Calculated properties

Sc₆NiTe₂ (P6̄2m, #189)
functional: r²SCAN
remark: the magnetic order is undecided
largest atomic moment: 0.06 μB
magnetisation: 0.04 T
size of the spin polarisation at Fermi level: 19 %
lead of parallel spins over the best other order: 1 meV per magnetic atom

CuMg₂CoN₂ (Pmmm, #47)
functional: r²SCAN
largest atomic moment: 1.37 μB
magnetisation: 0.00 T
size of the spin polarisation at Fermi level: 0.00 %
lead of parallel spins over the best other order: -231 meV per magnetic atom

Na₅Co₃F₁₂ (P1̄, #2)
functional: r2SCAN+U
largest atomic moment: 3.13 μB
magnetisation: 0.20 T
lead of parallel spins over the best other order: -26 meV per magnetic atom

ScTaGe (I4/mmm)
functional: r²SCAN
remark: the magnetic order is undecided
largest atomic moment: 0.18 μB
magnetisation: 0.00 T
size of the spin polarisation at Fermi level: 0.00 %
lead of parallel spins over the best other order: -3 meV per magnetic atom

Sc₄CSb₂ (I4/mmm, #139)
functional: r²SCAN
remark: the magnetic order is undecided
largest atomic moment: 0.18 μB
magnetisation: 0.10 T
size of the spin polarisation at Fermi level: 30 %
lead of parallel spins over the best other order: 3 meV per magnetic atom

Sr₄Ga₃Ge (Amm2, #38)
functional: r²SCAN
largest atomic moment: 0.10 μB
magnetisation: 0.00 T
size of the spin polarisation at Fermi level: 0.00 %
lead of parallel spins over the best other order: -21 meV per magnetic atom

Cu₂MgO₃ (Cmmm, #65)
functional: r2SCAN+U
largest atomic moment: 0.57 μB
magnetisation: 0.00 T
lead of parallel spins over the best other order: -147 meV per magnetic atom
experiment: Cu2MgO3 (Pmmn): ordered moment 0.32 μB (for Cu, very low temperature)

Fe₇Ge₃ (C2/m, #12)
functional: r²SCAN
largest atomic moment: 2.80 μB
magnetisation: 1.71 T
size of the spin polarisation at Fermi level: 29 %
lead of parallel spins over the best other order: 37 meV per magnetic atom

VB₂O₄ (C2/c, #15)
functional: r2SCAN+U
largest atomic moment: 2.18 μB
magnetisation: 0.00 T
lead of parallel spins over the best other order: -231 meV per magnetic atom

namansilite (NaMnSi₂O₆)
functional: r2SCAN+U
largest atomic moment: 3.34 μB
magnetisation: 0.44 T
lead of parallel spins over the best other order: 2 meV per magnetic atom

CuMg₂O₃ (Immm, #71)
functional: r2SCAN+U
largest atomic moment: 0.68 μB
magnetisation: 0.00 T
lead of parallel spins over the best other order: -113 meV per magnetic atom

Sc₅MoN₆ (C2/m, #12)
functional: r²SCAN
largest atomic moment: 1.12 μB
lead of parallel spins over the best other order: -128 meV per magnetic atom